Calculated properties

| Formula | Space group | Case | Method | Remark | Result |
|---|---|---|---|---|---|
| InTi4N3 | P63/mmc | neutral In vacancy, In-rich | DFT (r2SCAN) | - | formation energy of the unrelaxed defect 2.22 eV; variation of the total magnetic moment 0.0 μ_B |
| orthorhombic Sr3Al2Si2 | #71 | neutral silicon-site vacancy (V_Si), Si-rich chemical potentials | DFT (r2SCAN) | - | formation energy of the unrelaxed defect 2.68 eV |
| monoclinic Sc2FeSi2 | #12 | neutral scandium-site vacancy (V_Sc), 4i site at (0.19, 0, 0.11), Sc-rich conditions | DFT (r2SCAN) | - | formation energy of the unrelaxed defect 3.50 eV; variation of the total magnetic moment 0.1 μ_B |
| rhombohedral rubidium uranyl nitrate (RbUO2(NO3)3) | #167 | neutral rubidium-site vacancy (V_Rb), Rb-rich chemical potentials | DFT (r2SCAN) | - | formation energy of the unrelaxed defect 7.02 eV; variation of the total magnetic moment 1 μ_B |
| orthorhombic Y2Cu2O5 | #33 | neutral yttrium-site vacancy (V_Y), lattice site 4a (0.21 0.22 0.33), μ_Y at the Y-rich limit | DFT (r2SCAN) | - | formation energy of the unrelaxed defect 13.53 eV; variation of the total magnetic moment 1 μ_B |
| orthorhombic SrNb2O4 | #57 | neutral niobium-site vacancy (V_Nb), Wyckoff 4d, x = 0.16, y = 0.75, z = 0.25, niobium-rich growth conditions | DFT (r2SCAN) | - | formation energy of the unrelaxed defect 5.77 eV; variation of the total magnetic moment 1 μ_B |
| orthorhombic Nd2Co3Al9 | #63 | neutral neodymium-site vacancy (V_Nd), Nd-rich chemical potentials | DFT (r2SCAN) | - | formation energy of the unrelaxed defect 3.78 eV; change in total magnetic moment excluding 4f moments 0.0 μ_B |
| orthorhombic Li2PtH2 | #71 | neutral lithium-site vacancy (V_Li), Li-rich chemical potentials | DFT (r2SCAN) | - | formation energy of the unrelaxed defect 1.53 eV; variation of the total magnetic moment 0.0 μ_B |
| tetragonal Hg2Cd2ZnTe5 | #119 | neutral cadmium-site vacancy (V_Cd), Cd-rich chemical potentials | r²SCAN+rVV10 | - | formation energy of the unrelaxed defect 2.80 eV; variation of the total magnetic moment 0.0 μ_B |
| orthorhombic Ti3Rh5 | #55 | neutral titanium-site vacancy (V_Ti), lattice site 2a (0 0 0), μ_Ti at the Ti-rich limit | DFT (r2SCAN) | - | formation energy of the unrelaxed defect 3.79 eV; variation of the total magnetic moment 0.0 μ_B |
| orthorhombic TaW3 | #63 | neutral tantalum-site vacancy (V_Ta), Ta-rich chemical potentials | DFT (r2SCAN) | ends as W on Ta's site beside a vacancy of W | formation energy of the unrelaxed defect 5.28 eV; variation of the total magnetic moment 0.0 μ_B |
| orthorhombic Ho3ReB7 | #63 | neutral rhenium-site vacancy (V_Re), Re-rich chemical potentials | DFT (r2SCAN) | - | formation energy of the unrelaxed defect 4.64 eV; change in total magnetic moment excluding 4f moments 0.9 μ_B |
| orthorhombic AuSn | #63 | neutral tin-site vacancy (V_Sn), Sn-rich chemical potentials | DFT (r2SCAN) | - | formation energy of the unrelaxed defect 0.88 eV |
| tetragonal W5Ge3 | #140 | neutral tungsten-site vacancy (V_W), Wyck. 4b, frac. coords. 0 0.5 0.25, W-rich environment | DFT (r2SCAN) | - | formation energy of the unrelaxed defect 0.71 eV; variation of the total magnetic moment 0.0 μ_B |
| cubic Ta3Zn3N | #227 | neutral zinc-site vacancy (V_Zn), Wyckoff 16c, x = 0, y = 0, z = 0, zinc-rich | DFT (r2SCAN) | - | formation energy of the unrelaxed defect 2.25 eV; variation of the total magnetic moment 0.0 μ_B |
| luzonite-type In3GaAs4 | #215 | neutral arsenic-site vacancy (V_As), As-rich chemical potentials | r²SCAN+rVV10 | - | formation energy of the unrelaxed defect 2.90 eV |
| hexagonal NiSe | P63/mmc | neutral Ni vacancy, Ni-rich | DFT (r2SCAN) | - | formation energy of the unrelaxed defect 0.65 eV; variation of the total magnetic moment 1.9 μ_B |
| tetragonal Ba4In2Te2S5 | #127 | neutral indium-site vacancy (V_In), In-rich chemical potentials | r²SCAN+rVV10 | - | formation energy of the unrelaxed defect 4.98 eV; variation of the total magnetic moment 1 μ_B |
| CsAuO | I4/mmm | neutral Au vacancy, Au-rich | r²SCAN+rVV10 | - | formation energy of the unrelaxed defect 1.58 eV; variation of the total magnetic moment 1 μ_B |
| tetragonal GaAlP2 | #115 | neutral phosphorus-site vacancy (V_P), P-rich chemical potentials | DFT (r2SCAN) | - | formation energy of the unrelaxed defect 4.57 eV; variation of the total magnetic moment 1 μ_B |
| YAgSi | P-62m | neutral Y vacancy, Y-rich | DFT (r2SCAN) | - | formation energy of the unrelaxed defect 4.25 eV; variation of the total magnetic moment 0.0 μ_B |
| Ca2HfO4 | Pbam | neutral Ca vacancy, Ca-rich | DFT (r2SCAN) | - | formation energy of the unrelaxed defect 10.91 eV |
| CsCl-type RhZn | - | neutral rhodium-site vacancy (V_Rh), Rh-rich chemical potentials | DFT (r2SCAN) | - | formation energy of the unrelaxed defect 1.25 eV; variation of the total magnetic moment 0.0 μ_B |
| Pr2O3 | Ia-3 | neutral O vacancy, O-rich | DFT (r2SCAN) | - | formation energy of the unrelaxed defect 6.72 eV; change in total magnetic moment excluding 4f moments 0.0 μ_B |